Simulation summary

formula	system	theory	remark	result
Si(111) with one F on each top Si atom	etch step (*Si)3SiF + FNO(g) → (*Si)2SiF2 + *Si(NO) (FNO breaking the Si-Si back bond), 1.15 nm² cell	HSE06-D3(BJ)//r²SCAN+rVV10	r2SCAN+rVV10 missed its lab check on barriers; a lower path may exist; a structure isn't fully relaxed; its electronic state is in doubt; the path was followed in a higher electronic state	forward barrier measured from an intermediate 0.82 eV
amorphous SiO2 with 4.1 OH/nm²	reaction O-H* + O-Si(nPr)(OMe)2* → (O)2Si(nPr)(OMe)* + MeOH (later ligand exchange; following O-H* + Si(nPr)(OMe)3 → O-Si(nPr)(OMe)2* + MeOH; the grafted Si is bonded to one O of the surface), 1.45 nm² cell	HSE06-D3(BJ)//r²SCAN+rVV10	r2SCAN+rVV10 missed its lab check on barriers; one patch of a glass that a learned potential made; the saddle covers only part of the step	energy barrier 1.37 eV; reverse activation energy from the adsorbed products 0.97 eV